Computed values

formula; space group; case; theory; remark; result
RePd2Co; I4/mmm; -; r2SCAN meta-GGA; -; volume per atom 13 Å³ per atom
Cu2MnZrS4; Fmm2; -; PBEsol+U; -; electron effective mass m* 0.63 m₀
Au5Cu3; P4/mmm; -; DFT-LDA; -; density of states within about 0.2 eV of the Fermi energy 0.273 states/eV per atom
Sr3Fe2PbO9; P-3m1; -; DFT (PBEsol); -; "density of states within about 0.4 eV of the Fermi energy 0.318 states/eV per atom; spin polarisation in the vicinity of the Fermi level -38.83 %; highest spin magnetic moment among all atomic sites 2.625 μB"
ZrPd8; I4/mmm; -; GFN1-xTB (tight binding); without LO-TO splitting; ω_max(Γ) 170 cm-1
In7GaN5Sb3; R3m; -; r2SCAN meta-GGA; -; formation energy 0.1 eV per atom
Hf2Ti2SnS10; C2/m; -; HSE06+D3(BJ); -; theoretical band-gap energy 1.2 eV
BaAuAg; C2/m; -; r2SCAN meta-GGA; doubtful: it includes the strain energy of another functional's geometry; formation energy -0.6 eV per atom
Au4In; I4/m; -; r2SCAN+SOC; -; density of states within about 0.2 eV of the Fermi energy 0.289 states/eV per atom
Fe2Cr3O12; P2_1/c; -; CHGNet 0.3.0 (machine-learned potential); "not the ground state; without LO-TO splitting"; ω_max(Γ) 843 cm-1
Mg5Ru4In; P4/mmm; -; DFT (PBEsol); without LO-TO splitting; ω_max(Γ) 406 cm-1
NaInMoF6; P312; -; r2SCAN meta-GGA; doubtful: the cell isn't fully relaxed; "density of states within about 0.2 eV of the Fermi energy 0.598 states/eV per atom; spin polarisation in the vicinity of the Fermi level 100 %; highest spin magnetic moment among all atomic sites 1.790 μB"
Co4Cu; I4/m; on the lattice of Ir4Cu; r2SCAN meta-GGA; -; magnetic moment per atom 1.6 μB/atom
EuNiGa6; P4/mmm; -; LDA (VWN); doubtful; spin polarisation in the vicinity of the Fermi level 27.22 %
potassium thiogallate (KGaS2); I-42d; -; DFT-LDA; -; theoretical direct gap E_g,dir 2.492 eV
Hf2Ir2Co2InGa; P-4m2; -; r2SCAN meta-GGA; -; formation energy -0.5 eV per atom